Calculated properties

GaLaPtZn2 [Imm2, orthorhombic] was studied in r2SCAN, where its bulk modulus equals 94 GPa.

Pt3Rh3Ru2 [Immm, orthorhombic] was studied in r2SCAN, where its volume equals 14.2 Å³ per atom.